First-principles data

Compound & Case & Method & Remark & Result \\
\hline
OH/H-terminated Ge(100)-(2×1) (one of each per dimer, all OH on the same side of the dimer row) & band of the symmetric C-H stretch of CH3 bonded to C (3 modes per cell) at the reacting site after the step O-H* + Hf(NEtMe)4 → O-Hf(NEtMe)3* + HNEtMe, cell area 1.3 nm² & r2SCAN+rVV10 & the product may have lower forms & intensity-weighted average harmonic wavenumber 3005 cm-1; anharmonic wavenumber ν̃_anh (Morse approximation) 2876 cm-1; vibrational wavenumber in the harmonic approximation with hydrogen exchanged for deuterium 2160 cm-1 \\
neutral S atom interacting with a neutral Ga atom in vacuum & classical trajectories on the repulsive branch of the lowest potential curve found, at the stated c.m. energy & scalar-relativistic Hartree-Fock & not checked against measurements & diffusion cross section at 100 eV 3.26 Å²; diffusion cross section at 300 eV 1.89 Å²; diffusion cross section at 1000 eV 0.983 Å²; diffusion cross section at 3000 eV 0.464 Å² \\